Task: estimate the OFR2 result for MgCd2HgSe4 [I-42m].
Answer: V/N 27.8 Å³/atom

Experiment gives AlN (P63mc) a bulk modulus of 201 GPa (ceramic, hot pressed, 1% porosity).
Task: estimate the AFQMC result for aluminium nitride (AlN) [F-43m].
Answer: incompressibility 203 GPa

Task: estimate the r²SCAN result for PbGe7 [R3] (remark: doubtful; metallic, and in good metals electrons carry most of the heat; the lattice part leaves out scattering by electrons, so may be too high).
Answer: 300 K lattice thermal conductivity (LTC) transverse to the c axis 3.171 W/(m·K)

Q: What does PBEsol+D3(BJ) give for K3Au3P2 [R-3m]?
A: The harmonic mean of the directional hole effective masses is 0.254 m₀.

Task: estimate the r²SCAN result for A15 elemental iron (+1.2% biaxial strain parallel to (001)) (remark: without LO-TO splitting).
Answer: highest Γ-point phonon frequency 388 cm^-1

Task: estimate the GGA-PBEsol result for cadmium orthosilicate (Cd2SiO4) [I-42d] (remark: without LO-TO splitting).
Answer: highest Γ-point phonon frequency 894 cm^-1

Q: What does r²SCAN give for In7P2As5 [R3m]?
A: The ΔE_f is -0.38 eV atom⁻¹.

Q: What does PET-MAD-S 1.6 (machine-learned potential) give for Cs2SeF2Br2Cl2 [Fmmm]?
A: The V/N is 30.4 Å³/atom.